PBEsol+DMFT gives C5H10N2NiO8 (P-1) (at 4 GPa) a largest paramagnetic-state d-shell local moment at long times of 1.849 μ_B and a largest instantaneous d-electron local moment of 1.891 μ_B. PBEsol+DMFT predicts that Ni3 Pd1 (I4/mmm) has a largest paramagnetic-state d-shell local moment at long times of 0.440 μ_B, a largest instantaneous d-electron local moment of 1.044 μ_B and a QP mass enhancement of 2.613. PBEsol+DMFT predicts that V3ZnN2 (P63/mmc) (on the lattice of Ti3ZnN2) has a largest paramagnetic-state d-shell local moment at long times of 0.610 μ_B, a largest instantaneous d-electron local moment of 1.964 μ_B and a QP mass enhancement of 1.653. PBEsol+DMFT gives copper(II) metavanadate (P-1) (-1% uniaxial strain along [001]) a largest paramagnetic-state d-shell local moment at long times of 0.802 μ_B and a largest instantaneous d-electron local moment of 0.932 μ_B. PBEsol+DMFT gives Co3 Ni2 Ru1 Si4 (P2/m) a largest paramagnetic-state d-shell local moment at long times of 0.127 μ_B, a largest instantaneous d-electron local moment of 1.417 μ_B and a QP mass enhancement of 1.334. PBEsol+DMFT predicts that H7 K1 Mn2 (Cmmm) has a largest paramagnetic-state d-shell local moment at long times of 3.408 μ_B and a largest instantaneous d-electron local moment of 3.600 μ_B. PBEsol+DMFT gives Cr1 Cs2 F2 I4 (I4/mmm) a largest paramagnetic-state d-shell local moment at long times of 3.274 μ_B and a largest instantaneous d-electron local moment of 3.456 μ_B. PBEsol+DMFT gives manganese distannide (I4/mcm) (+2.4% biaxial strain in the (110) plane, other dimensions held) a largest paramagnetic-state d-shell local moment at long times of 3.256 μ_B and a largest instantaneous d-electron local moment of 3.464 μ_B. PBEsol+DMFT gives Ru2Ir3Ag3 (Pmm2) a largest paramagnetic-state d-shell local moment at long times of 0.404 μ_B, a largest instantaneous d-electron local moment of 1.616 μ_B and a QP mass enhancement of 1.212. PBEsol+DMFT gives Mo1 O2 P1 Sr1 (P4/mmm) (at 4 GPa) a largest paramagnetic-state d-shell local moment at long times of 0.189 μ_B, a largest instantaneous d-electron local moment of 1.715 μ_B and a QP mass enhancement of 1.144. PBEsol+DMFT gives Fe3 Ga1 Ge2 (P6/mmm) a largest paramagnetic-state d-shell local moment at long times of 1.131 μ_B, a largest instantaneous d-electron local moment of 1.972 μ_B and a QP mass enhancement of 2.849. PBEsol+DMFT gives Ge1 Mn2 V1 (P4/mmm) a largest paramagnetic-state d-shell local moment at long times of 0.540 μ_B, a largest instantaneous d-electron local moment of 1.970 μ_B and a QP mass enhancement of 1.689. PBEsol+DMFT gives Fe7Ni3 (C2/m) a largest paramagnetic-state d-shell local moment at long times of 1.611 μ_B, a largest instantaneous d-electron local moment of 2.289 μ_B and a QP mass enhancement of 3.427. PBEsol+DMFT predicts that Ca2 Mo1 O4 (I4/mmm) has a largest paramagnetic-state d-shell local moment at long times of 0.708 μ_B, a largest instantaneous d-electron local moment of 1.796 μ_B and a QP mass enhancement of 1.795. PBEsol+DMFT gives Co3 Mn2 Zn1 (P-3m1) a largest paramagnetic-state d-shell local moment at long times of 3.075 μ_B and a largest instantaneous d-electron local moment of 3.325 μ_B. PBEsol+DMFT gives VAu (P4/mmm) (+3% uniaxial strain along [001]) a largest paramagnetic-state d-shell local moment at long times of 0.975 μ_B, a largest instantaneous d-electron local moment of 2.214 μ_B and a QP mass enhancement of 1.899. PBEsol+DMFT gives SrCu2O3 (Pmmn) (-3% uniaxial strain along [001]) a largest paramagnetic-state d-shell local moment at long times of 0.794 μ_B and a largest instantaneous d-electron local moment of 0.920 μ_B. PBEsol+DMFT gives Al2 Cr1 Fe2 Ir2 Ti1 (P-4m2) (remark: not the ground state) a largest paramagnetic-state d-shell local moment at long times of 2.340 μ_B and a largest instantaneous d-electron local moment of 2.856 μ_B. PBEsol+DMFT gives Ir1 Pd3 (Pm-3m) a largest paramagnetic-state d-shell local moment at long times of 0.046 μ_B, a largest instantaneous d-electron local moment of 0.764 μ_B and a QP mass enhancement of 1.058. PBEsol+DMFT predicts that NiAu4Cu3 (Pmmm) has a largest paramagnetic-state d-shell local moment at long times of 0.320 μ_B, a largest instantaneous d-electron local moment of 0.990 μ_B and a QP mass enhancement of 1.544. PBEsol+DMFT predicts that Co4 Ni3 Pt1 (P3m1) has a largest paramagnetic-state d-shell local moment at long times of 1.001 μ_B, a largest instantaneous d-electron local moment of 1.694 μ_B and a QP mass enhancement of 2.390. PBEsol+DMFT predicts that Co4 Cu1 Ta1 (F-43m) (+3% biaxial strain in the (001) plane) has a largest paramagnetic-state d-shell local moment at long times of 0.394 μ_B, a largest instantaneous d-electron local moment of 1.484 μ_B and a QP mass enhancement of 1.668. PBEsol+DMFT predicts that Hf2 S5 Te1 V1 (P3m1) (on the lattice of Hf2TaS5Te) has a largest paramagnetic-state d-shell local moment at long times of 1.192 μ_B, a largest instantaneous d-electron local moment of 1.994 μ_B and a QP mass enhancement of 2.075. PBEsol+DMFT gives C2 Ta1 V2 (R-3m) a largest paramagnetic-state d-shell local moment at long times of 0.161 μ_B, a largest instantaneous d-electron local moment of 1.779 μ_B and a QP mass enhancement of 1.209.